Computed values

hydrogenated amorphous silicon carbide (SiC:H) with 42% H (modelled as Si40C44H60), reaction Si-H + H2 → Si-H + H2 of one molecule with one Si-H bond, at one 1.48 Å bond picked as typical, with the attacked Si bonded to H at 1.48, C at 1.85, C at 1.87 and C at 1.89 Å, and the leaving H to 1 Si; r²SCAN+rVV10 (remark: this method missed its lab check on reaction energies; the glass is a bond-switching model; an exchange, so it measures only a rearrangement of the glass); reaction energy (relative to the gas-phase molecule and pristine glass, by-product in the gas phase, negative if exothermic): 0.00 eV
Ta substituting for one W atom in the first layer of the W(100) surface; BEEF-vdW on rescaled rev-vdW-DF2 geometries (remark: the same calculation in rev-vdW-DF2 missed its lab check on pure metals; a whole plane shifted sideways, so it may depend on the slab's size); formation energy of substitutional Ta on the W site (referenced to the elemental solids): -0.65 eV; seg. energy (ref. like site at depth 4.6 Å, negative favors this site): -0.39 eV
a free-standing (110) film of 10 cation layers cut from polar orthorhombic (Pca21) ZrO2, polar axis c, bare; r²SCAN+rVV10 (remark: not checked against measurements); ⟨dM–O⟩ for surface μ_2-O: 2.01 Å; ⟨q_Bader⟩ of surface O_2c: -1.26 e; ⟨dM–O⟩ for surface μ_3-O: 2.12 Å; ⟨q_Bader⟩ of surface O_3c: -1.32 e
the 180° domain wall on (31-40) in wurtzite ZnO, an IDB* with a kink every 3½ cells, whose step moves those kinks, at -4% biaxial strain across the polar axis; r²SCAN+rVV10; mean bond length dav of Zn away from the domain wall: 1.943 Å; ⟨d(Zn)⟩ at the DW: 1.937 Å; average Zn bond length at the saddle point of domain-wall motion: 1.934 Å
Ir2P (Fm-3m); r²SCAN+rVV10//rev-vdW-DF2 (remark: not checked against measurements); enthalpy of formation at 298 K from solid Ir and black phosphorus (harmonic approximation): -0.459 eV per atom
amorphous In-Ga-Zn oxide (In:Ga:Zn = 4:2:3), Zn atom (bonded to 3 O and 1 H; to 4 O without the defect; 2.13 Å from the defect) at an O vacancy holding one H (charge -1; as H on metal; the missing O was bonded to 1 In, 1 Ga and 1 Zn; nearest metals Zn at 1.8 Å, In at 1.8 Å, In at 2.8 Å, In at 2.9 Å and Ga at 3.1 Å); r2SCAN (remark: not checked against measurements; a learned potential made the glass; metals trap two of the electrons, and in HSE06 such forms are almost never as stable as charge +1; without the cell's charged background, about 0.2 eV higher per unit of positive charge; with the core hole its sign may differ); initial-state Zn 1s binding energy relative to the average for zinc in the defect-free film: 0.48 eV; defect-induced initial-state shift in the Zn 1s binding energy of the same atom: 0.52 eV
H₂Se/H/Si₀.₅Ge₀.₅(100)-(2×1) with 1 ML H, i.e. one H per surface dimer atom, coverage 0.82 × 10¹⁴ cm⁻², molecular state; ωB97M-V//r²SCAN+rVV10 (remark: not checked against measurements; one random arrangement of the alloy); Ead (negative values indicate attraction to the surface): -0.29 eV
surface reaction Al(CH₃CH(CH₂)CH₃)2I(ads) → Al(CH₃CH(CH₂)CH₃)I(ads) + CH₃CH(CH₂)CH₃(ads) on γ-TiAl(110) with Al termination; RPBE//rev-vdW-DF2 (remark: this method puts whole depositions too far uphill); ΔE of reaction with adsorbates at infinite separation: -0.46 eV
pair of neutral P and Cs atoms in vacuum, lowest state identified, atoms colliding head-on, vs. initial relative kinetic energy; scalar-relativistic LDA (remark: not checked against measurements); distance of closest approach r0 at E = 1 eV: 2.033 Å; distance of closest approach r0 at E = 3 eV: 1.891 Å; distance of closest approach r0 at E = 10 eV: 1.668 Å; distance of closest approach r0 at E = 30 eV: 1.425 Å; distance of closest approach r0 at E = 100 eV: 1.123 Å; distance of closest approach r0 at E = 300 eV: 0.829 Å
ruthenium (P6₃/mmc), Al impurity on the (0001) surface, substitutional Al on an edge Ru site of the close-packed B-type step ({111}-like microfacet), one solute atom per 8.1 Å of step, unreconstructed stepped (01-19) surface, alternating A- and B-type steps, average terrace width 10.5 Å; PBEsol (remark: converged only to about 0.04 eV); WF shift vs. the pristine surface: -0.06 eV
monoclinic hafnia (P2₁/c), missing oxygen atom complexed with a missing oxygen atom, charge -3, spin 1/2, on the O site with 4 Hf at a mean 2.20 Å and the O site with 4 Hf at a mean 2.20 Å, about Ci symmetry, nucleus: O with 3 Hf at 2.03 to 2.12 Å, 5.14 Å from the atom with the most spin, mean of 2 alike; DD-PBE0 on HSE06 geometries; Fermi contact hyperfine coupling a_iso of ¹⁷O: -2.69 MHz; anisotropic ¹⁷O hyperfine coupling constant b (A∥ = a + 2b): -0.61 MHz; ¹⁷O nuclear quadrupole coupling e²Qq/h: -0.95 MHz; Voronoi spin population of the atom: 0.005 electrons
niobium arsenide (I4₁md), freestanding 1.18 nm thick membrane with (001) surface orientation, made, asymmetric slab of 8 atomic layers, ordered N adlayer (8.3 atoms/nm²) on the Nb-terminated top surface; RPBE on rescaled r²SCAN geometries (remark: not checked against measurements); nitrogen adsorption energy ΔE_ads per adatom (referenced to ½ N₂, negative if favorable, without zero-point correction): -0.43 eV
vapor-phase SeH(CF₃) splitting into neutral SeH and CF₃ fragments; B2GP-PLYP-D3(BJ)//ωB97X-D3(BJ) (remark: not checked against measurements); D_0: 2.62 eV
the reaction Sc(CH3NC(CH3)NCH2)* → Sc* + CH3NC(CH3)NCH2* on Al/Sc-terminated Al3Sc(111) precovered with 12.1 N per nm², 1.16 nm² cell; rev-vdW-DF2 (remark: this method missed its lab check on clean surfaces' barriers; the surface itself rearranges; the layer rearranges into a higher form than its reference, and a lower one may exist; the layer has a lower arrangement that the search missed; counts from the reactant's rearranged layer; the top may be too high, as its layer is in a higher form than the reactant's; may include a further rebuilding of the surface; only an estimate, as no saddle converged); reverse barrier referenced to the products adsorbed separately: 1.89 eV
pristine (0001) facet of α-phase Al₂O₃, Cl atom (bonded to Si, and to Al of the surface; one of 2 alike) of intact adsorbed SiH2Cl2, coverage = 0.73/nm2; PBEsol ΔSCF on r²SCAN+rVV10 geometries (remark: its lab check passed, but had no case like this; at best metastable, as a reacted form is lower); BE(Cl 2p3/2) relative to E_vac of the surface prior to adsorption (single-line experimental calibration): 206.53 eV
gas-phase dissociative ionization e⁻ + HfCp(OH) → HfCp⁺ + OH + 2 e⁻; ωB97M-V//ωB97X-D3(BJ) (remark: not checked against measurements; spin-contaminated; a ground state's spin is unsure); Eth (thermochemical, 0 K): 11.72 eV
ordered Ge₀.₂₅Si₀.₇₅ (P-4m2), iron substituting for silicon, ordered alloy, Wyckoff 2g, site coordination 2 Si + 2 Ge, d_avg = 2.38 Å; DD-RSH-CAM (remark: less sure for a partly filled d or f shell; this method missed its lab check); E(0/1−) - E_VBM: 0.30 eV; E_CBM - E(0/1−): 0.59 eV
individual Cr atom on a free-standing 1H-MoTe₂ monolayer in which O occupies one Te site of the upper Te plane, at the energy maximum along the penetration reaction coordinate; r²SCAN+rVV10; energy cost of deforming the sheet: 2.90 eV
the gas-phase dissociative electron attachment e⁻ + SeH(SH) → SeH + SH⁻; B2GP-PLYP-D3(BJ)//ωB97X-D3(BJ) (remark: not checked against measurements); Eth (thermochemical, 0 K): 0.09 eV
amorphous In-Ga-Zn-O (In:Ga:Zn = 1:3:6), O atom (neighbours Zn at 1.87 Å (which has 4 O), In at 2.05 Å (5 O), In at 2.07 Å (6 O); 2.4 Å from the defect) at interstitial H (charge -1; as H on metal; nearest metals Ga at 1.6 Å, Zn at 2.1 Å, In at 2.7 Å, Zn at 3.2 Å and Ga at 3.3 Å); LAK ΔSCF on r²SCAN geometries (remark: not checked against measurements; a learned potential made the glass; usually not the lowest form at this charge; includes a lasting rearrangement of the glass; without the cell's charged background, about 0.2 eV higher per unit of positive charge); oxygen 1s core-level binding energy minus its mean value in the film without defects: -0.84 eV
gaseous PbH3⁻, singlet, anion of: lead trihydride; ωB97X-D3(BJ); r(Pb-H) (center to ligand): 1.870 Å; ∠H–Pb–H: 92 °
PdTiGe (Pnma), at the r2SCAN equilibrium geometry, lattice constants ordered b < a < c; LAK (remark: its Fermi surface is small, so slight doping could change this greatly); Fermi velocity averaged over the Fermi surface: 2.27 ×10⁵ m/s
amorphous In-Ga-Zn-O (In:Ga:Zn = 2:1:1), In atom (neighbours O at 2.02, 2.07, 2.10 and 2.56 Å; nearest metal Zn at 2.97 Å; 1.99 Å from the defect) with the most spin in its sphere at an O vacancy (charge +1; the missing O was bonded to 3 In and 1 Zn; nearest metals Zn at 1.9 Å, In at 2.0 Å, In at 2.4 Å, In at 2.7 Å and Zn at 3.5 Å); LAK on r²SCAN geometries (remark: a learned potential made the glass; this form is never the stable one in HSE06); local s spin magnetization inside the PAW sphere: 0.073 electrons; np↑ − np↓ within the atomic PAW sphere: 0.085 electrons; d-orbital spin population in the atom's PAW sphere: 0.004 electrons
the gas-phase reaction RhCl(PF3)2 → Rh(PF3)2 + Cl; a collision-limit estimate on ωB97M-V//PBE0-D3(BJ) (remark: not checked against measurements); upper-bound log10 k(p→∞) at 200 °C, with k in s⁻¹: -21.9; upper-bound log10 k(p→∞) at 300 °C, with k in s⁻¹: -15.0; upper-bound log10 k(p→∞) at 400 °C, with k in s⁻¹: -10.2